A vacancy–boron defect pair (V<sub>C</sub>–B<sub>C</sub>) in 3C-SiC in #216 (3C polytype, charge +1, Cs symmetry, atom: the defect's B, with 4 Si as neighbours) was studied in RPBE at r2SCAN's lattice, where its highest local vibrational mode (LVM) frequency with only this atom allowed to move equals 833 cm⁻¹.
A vacancy–carbon defect pair (V<sub>As</sub>–C<sub>As</sub>) in GaAs (charge +2, Cs symmetry, atom: the defect's C, with 4 Ga as neighbours) was studied in DFT-r2SCAN, where its highest local vibrational mode (LVM) frequency with only this atom allowed to move equals 607 cm⁻¹, its second-highest vibrational wavenumber from the single-atom partial Hessian (all other atoms frozen) equals 557 cm⁻¹ and its Einstein wavenumber along the softest principal axis (all other atoms fixed) equals 495 cm⁻¹.
A carbon–carbon defect pair (C<sub>O</sub>–C<sub>O</sub>) in ferroelectric orthorhombic HfO<sub>2</sub> (charge +1, at a 4-fold site of O, C1 symmetry, atom: one of the defect's two C, with 1 C, 4 Hf and 2 O as neighbours) was studied in DFT-r2SCAN, where its highest local vibrational mode (LVM) frequency with only this atom allowed to move equals 1145 cm⁻¹, its second-highest vibrational wavenumber from the single-atom partial Hessian (all other atoms frozen) equals 671 cm⁻¹ and its Einstein wavenumber along the softest principal axis (all other atoms fixed) equals 377 cm⁻¹.
Sc on Ga's site next to interstitial N in wurtzite GaN in P63mc (charge -1, C1 symmetry, atom: the defect's N, with 1 N, 2 Ga and 1 Sc as neighbours) was studied in DFT-r2SCAN (remark: the structure may be metastable in r2SCAN), where its highest local vibrational mode (LVM) frequency with only this atom allowed to move equals 954 cm⁻¹, its second-highest vibrational wavenumber from the single-atom partial Hessian (all other atoms frozen) equals 629 cm⁻¹ and its Einstein wavenumber along the softest principal axis (all other atoms fixed) equals 386 cm⁻¹.